First-principles data

CCCHCHCHCHCO adsorbed on the Cu(111) surface by optB88-vdW//rev-vdW-DF2 (remark: the same calculation in rev-vdW-DF2 missed its lab check) => formation energy referenced to gas-phase CH₄, H₂O and H₂ 10.49 eV
CH₂CCHC adsorbed on the Ru(10-11) surface by optB88-vdW//rev-vdW-DF2 (remark: the same calculation in rev-vdW-DF2 missed its lab check) => formation energy relative to CH₄(g) and H₂(g) 3.14 eV
interstitial O in amorphous InGaZnO₄ (cooling rate of 3 × 10¹² K/s), at a site where it rests at charge 0 as a peroxide ion, with O bonded to Ga at 1.89 Å, In at 2.19 Å, and O bonded to Zn at 1.96 Å, In at 2.25 Å, Ga at 2.33 Å, Fermi level at the conduction band minimum, against ½O2 by HSE06 (relaxed in HSE06) (remark: a learned potential made the glass; not checked against measurements, and a related check on crystals missed; one site in one model) => formation energy in charge state 0 1.03 eV, formation energy in charge state -1 0.18 eV, formation energy in charge state -2 -1.40 eV
H_ad on the Al/Rh-terminated (110) facet of RhAl by rev-vdW-DF2 (remark: this method missed its lab check) => formation energy relative to H₂(g) -0.49 eV
ring fragment cyclo[C(CH₂CH₃)CH₂CH₂CH₂CH₂] adsorbed on the Si-terminated CoSi₂(111) facet by optB88-vdW//rev-vdW-DF2 (remark: the same calculation in rev-vdW-DF2 missed its lab check) => formation energy relative to CH₄(g) and H₂(g) 4.43 eV
interstitial O₂ in amorphous In-Zn-O (In:Zn = 1:1), at a site beside a void where it rests at charge 0 as a triplet O2 molecule, with O bonded to Zn at 2.39 Å, and O bonded to Zn at 2.46 Å, Fermi level at the conduction band minimum, against O2 gas by DFT (r2SCAN) (remark: a learned potential made the glass; not checked against measurements, and a related check on crystals missed; without dispersion; one site in one model) => formation energy in charge state 0 0.86 eV, formation energy in charge state -1 0.55 eV
CCHC on Al-terminated Al₃Ta(110) by RPBE//rev-vdW-DF2 (remark: the same calculation in rev-vdW-DF2 missed its lab check) => formation energy relative to CH₄(g) and H₂(g) 5.32 eV
O at an interstitial site in amorphous In-Ga-Zn oxide (In:Ga:Zn = 2:1:1 at. ratio), at a site where it rests at charge 0 as a peroxide ion, with O bonded to Ga at 1.87 Å, In at 2.22 Å, and O bonded to Zn at 2.12 Å, In at 2.13 Å, In at 2.50 Å, Fermi level at the conduction band minimum, against ½O2 by hybrid DFT (HSE06) (remark: a learned potential made the glass; not checked against measurements, and a related check on crystals missed; one site in one model; includes a lasting rearrangement of the glass) => formation energy in charge state -2 -0.70 eV
cyclo[CCHCHCHCH] adsorbed on Mo(111) by rev-vdW-DF2 (remark: this method missed its lab check) => formation energy relative to CH₄(g) and H₂(g) 4.13 eV
cyclo[C(CH3)CH2CH2CH2CH2] adsorbed on Si-terminated ZrSi2(021) (axes c < a < b) by rev-vdW-DF2 (remark: this method missed its lab check) => formation energy relative to CH₄(g) and H₂(g) 3.60 eV
CHNHC adsorbed on the Ir(111) surface by r²SCAN+rVV10//rev-vdW-DF2 (remark: the same calculation in rev-vdW-DF2 missed its lab check) => formation energy referenced to gas-phase CH₄, NH₃ and H₂ 2.89 eV
AlH(CH3) adsorbed on Al-terminated RuAl(100) by optB88-vdW//rev-vdW-DF2 (remark: the same calculation in rev-vdW-DF2 missed its lab check) => ΔEf vs. Al(s) and CH₄(g) 0.05 eV
cyclic CCH₂CH₂CHCHCH₂CHCH adsorbed on the Rh(211) surface by optB88-vdW//rev-vdW-DF2 (remark: the same calculation in rev-vdW-DF2 missed its lab check) => formation energy relative to CH₄(g) and H₂(g) 5.99 eV
F on O's site in amorphous In-Ga oxide (In:Ga = 1:2), at an O site originally bonded to Ga at 1.94 Å, Ga at 1.97 Å, In at 2.19 Å, Fermi level at the conduction band minimum, against ½F2 and ½O2 by hybrid DFT (HSE06) (remark: a learned potential made the glass; not checked against measurements; one site in one model; includes a lasting rearrangement of the glass) => formation energy in charge state -1 0.62 eV
a-HfO₂/a-InGa₃Zn₂O₈ interface with a nearby oxygen vacancy, at a depth of 0.7 Å in amorphous InGa₃Zn₂O₈ from interface 2, with 1 Ga, 1 Hf and 1 Zn nearest neighbors, EF = E_VBM of a-InGa₃Zn₂O₈, relative to molecular O₂ by HISS (remark: one site in one model; not converged with the cell's size; a lower structure may be missing; not checked against measurements) => defect formation energy in charge state +2 -2.81 eV
CH₃N(CH)CH₃ on Al-terminated Al₃Ti(110) by rev-vdW-DF2 (remark: this method missed its lab check) => formation energy referenced to gas-phase CH₄, NH₃ and H₂ 2.81 eV